Calculated properties

[PBEsol] GeSiO4 in P21, neutral Ge vacancy, 24-atom cell, from the pure elements: defect formation enthalpy ΔH_f = 11.77 eV
[MACE-MPA-0 (machine-learned potential)] In4P3Sb in #38, neutral phosphorus-on-antimony antisite, pure-element reservoirs, 32-atom supercell: defect formation enthalpy ΔH_f = -0.54 eV
[PBEsol] Li3Ti8O16 in P-4m2, neutral O vacancy (site 4 of 4), 27-atom cell, from the pure elements: defect formation enthalpy ΔH_f = 6.12 eV
[LDA] Ga2PAs in R3m, neutral Ga-on-P antisite (site 2 of 2), 32-atom cell, from the pure elements (remark: doubtful: it includes the strain energy of another functional's geometry): defect formation enthalpy ΔH_f = 2.02 eV